Simulation summary

anion dissociation (IrO₂Br⁻ → IrOBr⁻ + O, gas phase)
functional: ωB97M-V//ωB97X-D3(BJ)
remark: not checked against measurements; unsure, as CCSD(T) disagrees; a ground state's spin is unsure
dissociation energy (T = 0 K): 4.72 eV

reaction NiCl(OH)⁺(g) → NiCl⁺(g) + OH(g)
functional: ωB97M-V//ωB97X-D3(BJ)
remark: not checked against measurements
dissociation energy (T = 0 K): 1.94 eV

gas-phase dissociation Ir(Me-amd)(C2H4)⁻ → Ir(C2H4)⁻ + Me-amd, Me-amd: N,N'-dimethylacetamidinato
functional: ωB97M-V//ωB97X-D3(BJ)
remark: not checked against measurements; a ground state's spin is unsure; spin-contaminated
dissociation energy (T = 0 K): 4.08 eV

gas-phase dissociation LaCl2(SMe)⁺ (rearranged) → LaCl2 + SMe⁺
functional: ωB97M-V//ωB97X-D3(BJ)
remark: not checked against measurements
dissociation energy (T = 0 K): 4.68 eV

gas-phase cleavage of the parent ion CHF₂⁺ into the fragment ion CF₂⁺ and atomic H
functional: ωB97M-V//ωB97X-D3(BJ)
remark: not checked against measurements
dissociation energy (T = 0 K): 5.42 eV

the gas-phase dissociation SnH(SiH3)⁺ (rearranged) → SnH + SiH3⁺
functional: ωB97M-V//ωB97X-D3(BJ)
remark: not checked against measurements
dissociation energy (T = 0 K): 2.83 eV

gas-phase dissociation AlCl(NMe2)⁻ → AlCl + NMe2⁻
functional: ωB97M-V//ωB97X-D3(BJ)
remark: not checked against measurements
dissociation energy (T = 0 K): 3.08 eV

gas-phase cleavage of the parent ion PCl₄⁺ into the fragment ion PCl₃⁺ and atomic Cl
functional: ωB97M-V//ωB97X-D3(BJ)
remark: not checked against measurements
dissociation energy (T = 0 K): 3.85 eV

gas-phase dissociation FeCpMe(CO)⁻ → FeMe(CO) + Cp⁻
functional: ωB97M-V//ωB97X-D3(BJ)
remark: not checked against measurements
dissociation energy (T = 0 K): 2.17 eV

gas-phase dissociation BH(OEt)⁻ → BH⁻ + OEt
functional: ωB97M-V//ωB97X-D3(BJ)
remark: not checked against measurements; a structure keeps a stray imaginary mode
dissociation energy (T = 0 K): 5.00 eV

gas-phase dissociation Ru(allyl)2(CO)⁻ → Ru(allyl)(CO)⁻ + allyl
functional: ωB97M-V//ωB97X-D3(BJ)
remark: not checked against measurements; a ground state's spin is unsure
dissociation energy (T = 0 K): 2.75 eV

gas-phase dissociation TiCp(NH2)3⁻ → TiCp(NH2)2 + NH2⁻
functional: ωB97M-V//ωB97X-D3(BJ)
remark: not checked against measurements
dissociation energy (T = 0 K): 2.79 eV

gas-phase dissociation GaMeF⁻ → GaMe + F⁻
functional: ωB97M-V//ωB97X-D3(BJ)
remark: not checked against measurements
dissociation energy (T = 0 K): 2.29 eV

reaction VO(NH₂)₂⁺(g) → VO(NH₂)⁺(g) + NH₂(g)
functional: ωB97M-V//ωB97X-D3(BJ)
remark: not checked against measurements; unsure, as CCSD(T) disagrees
dissociation energy (T = 0 K): 3.45 eV

the gas-phase dissociation CF3CH=CHF⁺ → CF3CHCH + F⁺, parent molecule: (E)-1,3,3,3-tetrafluoropropene
functional: ωB97M-V//ωB97X-D3(BJ)
remark: not checked against measurements
dissociation energy (T = 0 K): 12.13 eV

gas-phase cleavage of the parent ion MoOClI⁺ into the fragment ion MoOCl⁺ and atomic I
functional: ωB97M-V//ωB97X-D3(BJ)
remark: not checked against measurements
dissociation energy (T = 0 K): 2.17 eV

gas-phase dissociation SiH2(NCMe)⁺ → SiH2⁺ + MeCN, NCMe: acetonitrile
functional: ωB97M-V//ωB97X-D3(BJ)
remark: not checked against measurements
dissociation energy (T = 0 K): 3.12 eV

gas-phase dissociation C2HF3⁻ → CHF=CF⁻ + F, parent molecule: trifluoroethylene
functional: ωB97M-V//ωB97X-D3(BJ)
remark: not checked against measurements; the ion is at best metastable
dissociation energy (T = 0 K): 2.86 eV

gas-phase dissociation Al(EtCp)Me⁻ (rearranged) → Al(EtCp) + CH3⁻
functional: ωB97M-V//ωB97X-D3(BJ)
remark: not checked against measurements
dissociation energy (T = 0 K): 2.01 eV

gas-phase dissociation HiPr-amd⁺ → CH3CHNHC(CH3)NCH(CH3)2 + CH3⁺, parent molecule: N,N'-diisopropylacetamidine
functional: ωB97M-V//ωB97X-D3(BJ)
remark: not checked against measurements
dissociation energy (T = 0 K): 5.61 eV

the gas-phase dissociation Mo(cod)(CO)2⁻ → Mo(CO)2⁻ + cod, cod: 1,5-cyclooctadiene
functional: ωB97M-V//ωB97X-D3(BJ)
remark: not checked against measurements
dissociation energy (T = 0 K): 2.81 eV

unimolecular dissociation pathway BF(OH)⁻ → OH⁻ + BF in vacuum
functional: ωB97M-V//ωB97X-D3(BJ)
remark: not checked against measurements
dissociation energy (T = 0 K): 3.06 eV

gas-phase cleavage of the parent ion ZrFCl⁺ into the fragment ion ZrCl⁺ and atomic F
functional: ωB97M-V//ωB97X-D3(BJ)
remark: not checked against measurements
dissociation energy (T = 0 K): 6.21 eV

gas-phase fragmentation of the MoF₃Cl⁻ anion to F⁻ and neutral MoF₂Cl
functional: ωB97M-V//ωB97X-D3(BJ)
remark: not checked against measurements
dissociation energy (T = 0 K): 3.72 eV

the gas-phase dissociation HfH(iPr)3⁻ → Hf(iPr)3 + H⁻
functional: ωB97M-V//ωB97X-D3(BJ)
remark: not checked against measurements; the ion is at best metastable
dissociation energy (T = 0 K): 2.76 eV

gas-phase dissociation GaF3(py)⁻ → GaF2(py)⁻ (as loosely held pieces) + F, py: pyridine
functional: ωB97M-V//ωB97X-D3(BJ)
remark: not checked against measurements
dissociation energy (T = 0 K): 4.58 eV

gas-phase dissociation CuF(dmap)⁻ → Cu(dmap) + F⁻, dmap: 1-dimethylamino-2-propoxo
functional: ωB97M-V//ωB97X-D3(BJ)
remark: not checked against measurements
dissociation energy (T = 0 K): 2.97 eV

gas-phase fragmentation of the AlFBr⁻ anion to F⁻ and neutral AlBr
functional: ωB97M-V//ωB97X-D3(BJ)
remark: not checked against measurements
dissociation energy (T = 0 K): 3.51 eV

the gas-phase dissociation SiHMe2Cl⁺ → SiHMeCl⁺ + CH3
functional: ωB97M-V//ωB97X-D3(BJ)
remark: not checked against measurements
dissociation energy (T = 0 K): 1.02 eV

gas-phase fragmentation of the AlHFCl⁻ anion to Cl⁻ and neutral AlHF
functional: ωB97M-V//ωB97X-D3(BJ)
remark: not checked against measurements
dissociation energy (T = 0 K): 2.19 eV

gas-phase dissociation TaMe2⁻ → TaMe + CH3⁻
functional: ωB97M-V//ωB97X-D3(BJ)
remark: not checked against measurements; a ground state's spin is unsure
dissociation energy (T = 0 K): 3.45 eV

the gas-phase dissociation Sn(allyl)Cl3⁻ (in loosely held pieces) → SnCl3 + allyl⁻
functional: ωB97M-V//ωB97X-D3(BJ)
remark: not checked against measurements
dissociation energy (T = 0 K): 3.78 eV